Calculated properties

BEEF-vdW on rescaled rev-vdW-DF2 geometries predicts that In in place of one Nb atom in the top plane of the Nb(110) surface (remark: the same calculation in rev-vdW-DF2 missed its lab check on pure metals) has a substitution energy E_sub with InH3 gas minus 3/2 H2 as the In reservoir and solid Nb as the Nb reservoir of -2.98 eV and an energy change on moving the impurity to this site from an equivalent site 4.6 Å below the surface of -0.92 eV. a mean-field microkinetic model on RPBE//rev-vdW-DF2 (worse than guessing on published processes) gives thermal ALD of Ru on Ru(0001) from Ru(acac)2(CO)2, then O2, then H2 (doses: 10 Pa for 2 s then 100 Pa for 10 s then 100 Pa for 10 s, with 5 s purges, acac: acetylacetonate) (remark: this model missed its lab check; the model has no sink for the precursor's carbon, so any that stays limits growth; etching; that may be false, as this functional puts deposition too far uphill; etching may be this functional's error) a net areal density of Ru atoms added per cycle at 400 °C of -1.1 atoms/nm².